{"compound": "MoWSe2Te2", "space_group": "P-6m2", "method": "r²SCAN+rVV10", "single-crystal elastic constant C33 [GPa]": 46.35, "single-crystal elastic constant C44 [GPa]": 17.01, "Poisson's ratio (Hill)": 0.202}
{"compound": "Ge3C", "space_group": "R3m", "method": "GFN1-xTB (tight binding)", "single-crystal elastic constant C33 [GPa]": 197.4, "single-crystal elastic constant C44 [GPa]": 38.02, "Poisson's ratio (Hill)": 0.360, "empirically predicted hardness HV [GPa]": 4.366, "longitudinal wave speed cL in a polycrystal [km/s]": 5.072, "transverse elastic wave velocity in the polycrystal [km/s]": 2.374}
{"compound": "Ti2MoNbC4", "space_group": "P4mm, #99", "method": "DFT (PBEsol)", "single-crystal elastic constant C33 [GPa]": 661.1, "single-crystal elastic constant C44 [GPa]": 172.2, "Poisson's ratio (Hill)": 0.224, "longitudinal wave speed cL in a polycrystal [km/s]": 9.243, "transverse elastic wave velocity in the polycrystal [km/s]": 5.512, "Debye temperature (elastic) [K]": 836.3}
{"compound": "Hf2TiSiC4", "space_group": "P3m1, #156", "method": "DFT (PBEsol)", "single-crystal elastic constant C33 [GPa]": 244.1, "single-crystal elastic constant C44 [GPa]": 34.16, "Poisson's ratio (Hill)": 0.369, "longitudinal wave speed cL in a polycrystal [km/s]": 5.602, "transverse elastic wave velocity in the polycrystal [km/s]": 2.551, "Debye temperature (elastic) [K]": 358.7}